{"formula": "trigonal AlSi8S", "sg": "P-3m1, No. 164", "xc": "r2SCAN+rVV10, harmonic", "lowest Γ-point optical phonon frequency (r2SCAN, negative if imaginary) [cm-1]": 34, "largest vibrational wavenumber at the Brillouin-zone centre (r2SCAN, LO shift omitted) [cm-1]": 527, "lowest cell-doubling phonon frequency (r2SCAN, negative if imaginary) [cm-1]": 14, "largest imaginary phonon frequency (r2SCAN, given as negative, 0 if none) [cm-1]": 0, "maximum phonon frequency (r2SCAN) [cm-1]": 527, "r2SCAN phonon frequency averaged over all modes [cm-1]": 324}
{"formula": "cubic NiIr3", "sg": "Pm-3m, No. 221", "case": "element: Ni", "xc": "r2SCAN, harmonic", "lowest Γ-point optical phonon frequency (r2SCAN, negative if imaginary) [cm-1]": 115, "largest vibrational wavenumber at the Brillouin-zone centre (r2SCAN, LO shift omitted) [cm-1]": 201, "lowest cell-doubling phonon frequency (r2SCAN, negative if imaginary) [cm-1]": 83, "largest imaginary phonon frequency (r2SCAN, given as negative, 0 if none) [cm-1]": 0, "maximum phonon frequency (r2SCAN) [cm-1]": 232, "r2SCAN phonon frequency averaged over all modes [cm-1]": 151}
{"formula": "Cs2LuGaO4", "sg": "P1", "xc": "r2SCAN, harmonic", "lowest Γ-point optical phonon frequency (r2SCAN, negative if imaginary) [cm-1]": 15, "largest vibrational wavenumber at the Brillouin-zone centre (r2SCAN, LO shift omitted) [cm-1]": 825, "lowest cell-doubling phonon frequency (r2SCAN, negative if imaginary) [cm-1]": -15, "maximum phonon frequency (r2SCAN) [cm-1]": 825}
{"formula": "tetragonal YB4", "sg": "P4/mbm, No. 127", "case": "element: Y", "xc": "r2SCAN, harmonic", "lowest Γ-point optical phonon frequency (r2SCAN, negative if imaginary) [cm-1]": 136, "largest vibrational wavenumber at the Brillouin-zone centre (r2SCAN, LO shift omitted) [cm-1]": 1232, "lowest cell-doubling phonon frequency (r2SCAN, negative if imaginary) [cm-1]": 105, "largest imaginary phonon frequency (r2SCAN, given as negative, 0 if none) [cm-1]": 0, "maximum phonon frequency (r2SCAN) [cm-1]": 1232, "r2SCAN phonon frequency averaged over all modes [cm-1]": 567}
{"formula": "orthorhombic LaAuO3", "sg": "Pbcm, No. 57", "case": "element: Au", "xc": "r2SCAN, harmonic", "lowest Γ-point optical phonon frequency (r2SCAN, negative if imaginary) [cm-1]": 55, "largest vibrational wavenumber at the Brillouin-zone centre (r2SCAN, LO shift omitted) [cm-1]": 664, "lowest cell-doubling phonon frequency (r2SCAN, negative if imaginary) [cm-1]": 30, "largest imaginary phonon frequency (r2SCAN, given as negative, 0 if none) [cm-1]": 0, "maximum phonon frequency (r2SCAN) [cm-1]": 682, "r2SCAN phonon frequency averaged over all modes [cm-1]": 307}
{"formula": "monoclinic Sr2B6O11", "sg": "P2/c, No. 13", "xc": "r2SCAN+rVV10, harmonic", "lowest Γ-point optical phonon frequency (r2SCAN, negative if imaginary) [cm-1]": 20, "largest vibrational wavenumber at the Brillouin-zone centre (r2SCAN, LO shift omitted) [cm-1]": 1560, "lowest cell-doubling phonon frequency (r2SCAN, negative if imaginary) [cm-1]": 12, "largest imaginary phonon frequency (r2SCAN, given as negative, 0 if none) [cm-1]": 0, "maximum phonon frequency (r2SCAN) [cm-1]": 1599, "r2SCAN phonon frequency averaged over all modes [cm-1]": 612}
{"formula": "trigonal Ag2ZnPtO4", "sg": "P-31m, No. 162", "xc": "r2SCAN, harmonic", "lowest Γ-point optical phonon frequency (r2SCAN, negative if imaginary) [cm-1]": 24, "largest vibrational wavenumber at the Brillouin-zone centre (r2SCAN, LO shift omitted) [cm-1]": 644, "lowest cell-doubling phonon frequency (r2SCAN, negative if imaginary) [cm-1]": 13, "largest imaginary phonon frequency (r2SCAN, given as negative, 0 if none) [cm-1]": 0, "maximum phonon frequency (r2SCAN) [cm-1]": 644, "r2SCAN phonon frequency averaged over all modes [cm-1]": 312}
{"formula": "TaOsP", "sg": "Pnma", "xc": "r2SCAN, harmonic", "lowest Γ-point optical phonon frequency (r2SCAN, negative if imaginary) [cm-1]": 59, "largest vibrational wavenumber at the Brillouin-zone centre (r2SCAN, LO shift omitted) [cm-1]": 447, "lowest cell-doubling phonon frequency (r2SCAN, negative if imaginary) [cm-1]": 32, "largest imaginary phonon frequency (r2SCAN, given as negative, 0 if none) [cm-1]": 0, "maximum phonon frequency (r2SCAN) [cm-1]": 447, "r2SCAN phonon frequency averaged over all modes [cm-1]": 209}
{"formula": "rhombohedral (SF3)(BF4)", "sg": "R3, No. 146", "xc": "r2SCAN+rVV10, harmonic", "lowest Γ-point optical phonon frequency (r2SCAN, negative if imaginary) [cm-1]": 65, "largest vibrational wavenumber at the Brillouin-zone centre (r2SCAN, LO shift omitted) [cm-1]": 1175, "lowest cell-doubling phonon frequency (r2SCAN, negative if imaginary) [cm-1]": 9, "largest imaginary phonon frequency (r2SCAN, given as negative, 0 if none) [cm-1]": 0, "maximum phonon frequency (r2SCAN) [cm-1]": 1230, "r2SCAN phonon frequency averaged over all modes [cm-1]": 425}
{"formula": "monoclinic BiSb7O19", "sg": "Pc, No. 7", "xc": "r2SCAN, harmonic", "lowest Γ-point optical phonon frequency (r2SCAN, negative if imaginary) [cm-1]": 21, "largest vibrational wavenumber at the Brillouin-zone centre (r2SCAN, LO shift omitted) [cm-1]": 863, "lowest cell-doubling phonon frequency (r2SCAN, negative if imaginary) [cm-1]": 16, "largest imaginary phonon frequency (r2SCAN, given as negative, 0 if none) [cm-1]": 0, "maximum phonon frequency (r2SCAN) [cm-1]": 895, "r2SCAN phonon frequency averaged over all modes [cm-1]": 392}
{"formula": "orthorhombic SiSF8", "sg": "Cmm2, No. 35", "xc": "r2SCAN+rVV10, harmonic", "remark": "relaxed again to a volume 12% smaller than its try's", "lowest Γ-point optical phonon frequency (r2SCAN, negative if imaginary) [cm-1]": 12, "largest vibrational wavenumber at the Brillouin-zone centre (r2SCAN, LO shift omitted) [cm-1]": 1012, "lowest cell-doubling phonon frequency (r2SCAN, negative if imaginary) [cm-1]": -46, "largest imaginary phonon frequency (r2SCAN, given as negative, 0 if none) [cm-1]": -46, "maximum phonon frequency (r2SCAN) [cm-1]": 1046}
{"formula": "orthorhombic NbSiB", "sg": "Cmcm, No. 63", "xc": "r2SCAN, harmonic", "lowest Γ-point optical phonon frequency (r2SCAN, negative if imaginary) [cm-1]": 212, "largest vibrational wavenumber at the Brillouin-zone centre (r2SCAN, LO shift omitted) [cm-1]": 734, "lowest cell-doubling phonon frequency (r2SCAN, negative if imaginary) [cm-1]": 129, "largest imaginary phonon frequency (r2SCAN, given as negative, 0 if none) [cm-1]": 0, "maximum phonon frequency (r2SCAN) [cm-1]": 743, "r2SCAN phonon frequency averaged over all modes [cm-1]": 369}
{"formula": "trigonal Tl3InSb2Te2Se4", "sg": "P-3m1, No. 164", "xc": "r2SCAN, harmonic", "lowest Γ-point optical phonon frequency (r2SCAN, negative if imaginary) [cm-1]": 22, "largest vibrational wavenumber at the Brillouin-zone centre (r2SCAN, LO shift omitted) [cm-1]": 180, "lowest cell-doubling phonon frequency (r2SCAN, negative if imaginary) [cm-1]": 12, "largest imaginary phonon frequency (r2SCAN, given as negative, 0 if none) [cm-1]": 0, "maximum phonon frequency (r2SCAN) [cm-1]": 181, "r2SCAN phonon frequency averaged over all modes [cm-1]": 82}
{"formula": "rhombohedral AuIn3Te5", "sg": "R3, No. 146", "case": "element: Au", "xc": "r2SCAN+rVV10, harmonic", "lowest Γ-point optical phonon frequency (r2SCAN, negative if imaginary) [cm-1]": 23, "largest vibrational wavenumber at the Brillouin-zone centre (r2SCAN, LO shift omitted) [cm-1]": 187, "lowest cell-doubling phonon frequency (r2SCAN, negative if imaginary) [cm-1]": 16, "largest imaginary phonon frequency (r2SCAN, given as negative, 0 if none) [cm-1]": 0, "maximum phonon frequency (r2SCAN) [cm-1]": 189, "r2SCAN phonon frequency averaged over all modes [cm-1]": 100}
{"formula": "tetragonal InGa5N6", "sg": "P-4m2, No. 115", "xc": "r2SCAN, harmonic", "lowest Γ-point optical phonon frequency (r2SCAN, negative if imaginary) [cm-1]": 90, "largest vibrational wavenumber at the Brillouin-zone centre (r2SCAN, LO shift omitted) [cm-1]": 703, "lowest cell-doubling phonon frequency (r2SCAN, negative if imaginary) [cm-1]": 51, "largest imaginary phonon frequency (r2SCAN, given as negative, 0 if none) [cm-1]": 0, "maximum phonon frequency (r2SCAN) [cm-1]": 711, "r2SCAN phonon frequency averaged over all modes [cm-1]": 404}
{"formula": "layered LiTiO2", "xc": "r2SCAN, harmonic", "lowest Γ-point optical phonon frequency (r2SCAN, negative if imaginary) [cm-1]": 227, "largest vibrational wavenumber at the Brillouin-zone centre (r2SCAN, LO shift omitted) [cm-1]": 592, "lowest cell-doubling phonon frequency (r2SCAN, negative if imaginary) [cm-1]": 88, "largest imaginary phonon frequency (r2SCAN, given as negative, 0 if none) [cm-1]": 0, "maximum phonon frequency (r2SCAN) [cm-1]": 669, "r2SCAN phonon frequency averaged over all modes [cm-1]": 347}